Crystal & Symmetry & Functional & Shear modulus [GPa] & Young's modulus [GPa] \\
\hline
MgPd7Si2 & I4/mmm, #139 & r2SCAN & 57 & 152 \\
Na6Hf6Ta15N28 & P-3, #147 & r2SCAN & 109 & 272 \\
Mn4Sb2O9 & Pbcn & r2SCAN+U & 47 & 126 \\
CaMgMo6S8 & P1 & r2SCAN+rVV10 & 37 & 95 \\
Zr2VW2ReO16 & P-1, #2 & r2SCAN+rVV10 & 46 & 111 \\
Ti8Ta4Sn5C8 & P-6m2 & r2SCAN & 110 & 271 \\
Co3NiSi8 & P4/mmm & r2SCAN & 85 & 221 \\
BaBeO2 & Cmce, #64 & r2SCAN & 38 & 101 \\